First-principles data

tetragonal CrPd₁₄Te [P4/mmm, #123], V_Pd⁰ (site 4 of 5), 32-atom supercell / HISS (remark: doubtful) / total spin moment per cell 3.607 μ_B
B1 lead monoselenide, Ta_Pb, substituted fraction x = 1/16 / r²SCAN (remark: doubtful: the moment doesn't fit the electron count, so bands are partly filled on this k-mesh) / total spin moment per cell 2.794 μ_B / largest local spin magnetic moment μ_spin 1.446 μ_B
MnBiAsO5 [P-1], Al substituting for Mn, 1 in 4 / r2SCAN+rVV10 (remark: doubtful: the moment doesn't fit the electron count, so bands are partly filled on this k-mesh) / total spin moment per cell 4.963 μ_B / largest local spin magnetic moment μ_spin 4.344 μ_B
LiFeO3 [P1], neutral Li vacancy (site 2 of 2), 30-atom cell / GAM (remark: not the ground state) / total spin moment per cell 17 μ_B / largest local spin magnetic moment μ_spin 2.492 μ_B
monoclinic Al₃GaIn₃P₇ [Cm, #8], V_P⁰ (site 7 of 7), 42-atom supercell / HSE06 (remark: doubtful) / total spin moment per cell 0.500 μ_B / largest local spin magnetic moment μ_spin 0.038 μ_B
orthorhombic Mg₂O₄SnZn [Pmm2, #25], Au_Zn, substituted fraction x = 1/4 / rVV10 (remark: doubtful) / total spin moment per cell 0.234 μ_B / largest local spin magnetic moment μ_spin 0.033 μ_B
CsV2S2O [P4/mmm], Fe substituting for V, 1 in 8 / HSE12s / total spin moment per cell 0.993 μ_B / largest local spin magnetic moment μ_spin 3.521 μ_B
KTlO2 [R-3m], Cd substituting for Tl, 1 in 13 / TASK / total spin moment per cell 1.004 μ_B / largest local spin magnetic moment μ_spin 0.126 μ_B
cubic Ba₂IrNiO₆ [Fm3̄m, #225], Co_Ni, substituted fraction x = 1/4 / LDA+U (remark: doubtful: the moment doesn't fit the electron count, so bands are partly filled on this k-mesh) / total spin moment per cell 19.21 μ_B / largest local spin magnetic moment μ_spin 2.785 μ_B
rhombohedral Al₇AsP₆ [R3m, #160], V_P⁰ (site 5 of 6), 56-atom supercell / LDA (remark: doubtful: the moment doesn't fit the electron count, so bands are partly filled on this k-mesh) / total spin moment per cell 0.556 μ_B / largest local spin magnetic moment μ_spin 0.121 μ_B
Ruddlesden–Popper Cr₃O₁₀Sr₄, N_O (site 2 of 4), 10% N doping / HSE06 (remark: not the ground state) / total spin moment per cell 5 μ_B / largest local spin magnetic moment μ_spin 2.273 μ_B
wolframite-type indium orthovanadate [P2/c, #13], Te_V, substituted fraction x = 1/4 / r2SCAN+rVV10 / total spin moment per cell 1 μ_B / largest local spin magnetic moment μ_spin 0.314 μ_B
hexagonal AsNaRb₂ [P6₃/mmc, #194], Ge_As, substituted fraction x = 1/8 / mBEEF / total spin moment per cell 1 μ_B / largest local spin magnetic moment μ_spin 0.238 μ_B
monoclinic MgO₆PoSr₂ [C2/m, #12], V_Sr⁰, 30-atom supercell / OFR2 / total spin moment per cell 2 μ_B / largest local spin magnetic moment μ_spin 0.231 μ_B
KAuI4 [P21/c], neutral K vacancy, 24-atom cell / r2SCAN-L / total spin moment per cell 1.015 μ_B / largest local spin magnetic moment μ_spin 0.123 μ_B
CaWO4 [I41/a], Fe substituting for W, 25% Fe / r2SCAN+rVV10 / total spin moment per cell 2 μ_B / largest local spin magnetic moment μ_spin 1.363 μ_B
LiYF4 [I41/a], neutral Y vacancy, 24-atom cell / PBEsol / total spin moment per cell 3 μ_B / largest local spin magnetic moment μ_spin 0.474 μ_B
orthorhombic LiO₄Rb₂V [Cmc2₁, #36], Rbᵢ⁰, 32-atom supercell / LDA+U / total spin moment per cell 1 μ_B / largest local spin magnetic moment μ_spin 0.894 μ_B
tetragonal Cd₂InLiTe₄ [I4̄2m, #121], Si_In, substituted fraction x = 1/4 / PBEsol (remark: doubtful: the moment doesn't fit the electron count, so bands are partly filled on this k-mesh) / total spin moment per cell 0.502 μ_B / largest local spin magnetic moment μ_spin 0.082 μ_B
tetragonal copper(II) aluminate [I4₁/amd, #141], Zn_Cu, substituted fraction x = 1/4 / HSE06 / total spin moment per cell 3 μ_B / largest local spin magnetic moment μ_spin 0.821 μ_B
β-selenious anhydride, Fe_Se (site 2 of 2), substituted fraction x = 1/8 / PBEsol+SOC / total spin moment per cell 3.998 μ_B / largest local spin magnetic moment μ_spin 2.942 μ_B / largest absolute orbital contribution to an atom's magnetic moment 0.006 μ_B
triclinic BF₃Na₂O₄S [P1̄, #2], Pb_Na (next to 3 F and 3 O), substituted fraction x = 1/8 / PBEsol / total spin moment per cell 1 μ_B / largest local spin magnetic moment μ_spin 0.245 μ_B
tetragonal palladium(IV) fluoride [I4₁md, #109], Au_Pd, substituted fraction x = 1/8 / SOGGA / total spin moment per cell 0.999 μ_B / largest local spin magnetic moment μ_spin 0.359 μ_B
rhombohedral indium trifluoride [R3̄c, #167], Mg_In, -1.5% (0001) epitaxial strain, dopant fraction 1/8 / LDA / total spin moment per cell 1 μ_B / largest local spin magnetic moment μ_spin 0.107 μ_B
Ga5Al3Se4S4 [P3m1], neutral Ga-on-S antisite (site 2 of 4), 48-atom cell / LDA / total spin moment per cell 0.932 μ_B / largest local spin magnetic moment μ_spin 0.110 μ_B
orthorhombic H₆PtSr₂ [Cmce, #64], Hᵢ⁰, 36-atom supercell / MGGAC (remark: doubtful) / total spin moment per cell 0.336 μ_B / largest local spin magnetic moment μ_spin 0.101 μ_B
monoclinic O₇Sc₂V₂ [C2/m, #12], S_O (2-fold site), 7.14% S doping / PBEsol+SOC / total spin moment per cell 3.998 μ_B / largest local spin magnetic moment μ_spin 0.953 μ_B / largest absolute orbital contribution to an atom's magnetic moment 0.024 μ_B
monoclinic Cd₂MgS₃ [Cm, #8], V_Mg⁰ (site 2 of 2), 36-atom supercell / r²SCAN / total spin moment per cell 1.988 μ_B / largest local spin magnetic moment μ_spin 0.279 μ_B
pyrochlore O₇V₂Y₂, Mo_Y, substituted fraction x = 1/8 / HSE12s / total spin moment per cell 11 μ_B / largest local spin magnetic moment μ_spin 1.593 μ_B
monoclinic AuCrSe₄ [P2/m, #10], V_Se⁰ (next to 2 Cr and 1 Se), 24-atom supercell / r²SCAN / total spin moment per cell 0.002 μ_B / largest local spin magnetic moment μ_spin 3.033 μ_B
NaCl-type cadmium monosulfide, Sb_Cd, 25% Sb doping / HSE06 (remark: doubtful) / total spin moment per cell 0.000 μ_B / largest local spin magnetic moment μ_spin 0.000 μ_B
rhombohedral BiBr₆Li₂Na [R3, #146], V_Br⁰ (site 2 of 2), 40-atom supercell / TASK / total spin moment per cell 0.996 μ_B / largest local spin magnetic moment μ_spin 0.474 μ_B